Within DFT-HSE06, BeZn2Te3 (P3m1) is found to have a calculated E_gap of 2.68 eV.

Within BLYP, a (100)-oriented Rh2Pd surface (I4/mmm) (6.7 Å film) is found to have a calculated E_gap of 0.00 eV.

The (001) surface of CrAu8Ag2 (P-1) (22.7 Å film) was studied in optPBE-vdW (remark: not the ground state), where its calculated E_gap equals 0.00 eV.

a (001)-oriented TiPSe surface (Immm) (12.0 Å film) was studied in DFT (LDA), where its calculated E_gap equals 0.00 eV.

Within rev-vdW-DF2, In3GaTe10 (Cm) is found to have a calculated E_gap of 0.64 eV.

A (110) film of RhPt2Al3 (about 8 Å thick, with Ru for the outermost Al) was studied in DFT-HSE06, where its calculated E_gap equals 0.00 eV.

Within DFT-PBEsol, IrNiO4 (P2/c) is found to have a calculated E_gap of 0.00 eV.

Within DFT-HSE06, a (0001)-oriented Pt2AuTe3 surface (P-3m1) (5.1 Å film) is found to have a calculated E_gap of 0.23 eV.

CdIn4Sb4Se (Cm) was studied in DFT-r2SCAN, where its calculated E_gap equals 0.00 eV.

Within DFT-HSE06, Ag2GeTe3 (Cmc21) is found to have a calculated E_gap of 0.71 eV. As measured, Ag2GeTe3 (phase not stated) has a band gap of 0.25 eV (electrical).

The (100) surface of LuFe4Ge2 (P42/mnm) (3.5 Å film) was studied in PBEsol+DMFT, where its calculated E_gap equals 0.00 eV.

Within HSEsol, a (100)-oriented Ta2Mo surface (C2/m) (4.0 Å film) is found to have a calculated E_gap of 0.00 eV.